compound; system; theory; remark; result
H at an interstitial site in amorphous In-W oxide (In:W = 5:1 at. ratio); per-site values, averaged; DD-PBE0; "a learned potential made the glass; not checked against measurements; leaves out levels buried in the valence band, so may be too shallow"; filled Kohn-Sham defect level relative to the conduction band minimum, charge -1, as a hydroxyl beside two trapped electrons -2.12 eV
an O vacancy in amorphous In-Sn-Zn oxide (In:Sn:Zn = 1:1:1); mean over sites; HISS; "a learned potential made the glass; leaves out levels buried in the valence band, so may be too shallow; some of its traps are shallow in r2SCAN, and may ionise in a larger cell"; filled Kohn-Sham defect level relative to the conduction band minimum, charge 0 -1.32 eV
oxygen vacancy in amorphous In–Si–Zn–O (In:Si:Zn = 3:1:2); per-site values, averaged; DFT-r2SCAN; "a learned potential made the glass; probably too shallow; leaves out levels buried in the valence band, so may be too shallow; some of its traps are shallow in r2SCAN, and may ionise in a larger cell"; filled Kohn-Sham defect level relative to the conduction band minimum, charge 0 -0.67 eV
an O vacancy in amorphous In-Sn oxide (In:Sn = 1:1); mean over 3 sites with 1 In + 2 Sn around the O site; DFT-HSE06; "a learned potential made the glass; probably too shallow; leaves out levels buried in the valence band; some of its traps are shallow in r2SCAN, and may ionise in a larger cell"; filled Kohn-Sham defect level relative to the conduction band minimum, charge 0 -1.18 eV
H_O in a-InZnO (In:Zn = 1:5); averaged over 7 sites surrounded by 4 Zn; DFT-HSE06; "a learned potential made the glass; not checked against measurements; leaves out levels buried in the valence band; some of its traps are shallow in r2SCAN, and may ionise in a larger cell"; filled Kohn-Sham defect level relative to the conduction band minimum, charge -1 -0.53 eV
interstitial H in amorphous Sn-Zn oxide (Sn:Zn = 2:1); mean over sites; DFT-r2SCAN; "a learned potential made the glass; not checked against measurements; leaves out levels buried in the valence band, so may be too shallow; some of its traps are shallow in r2SCAN, and may ionise in a larger cell"; filled Kohn-Sham defect level relative to the conduction band minimum, charge -1, as a hydroxyl beside two trapped electrons -0.36 eV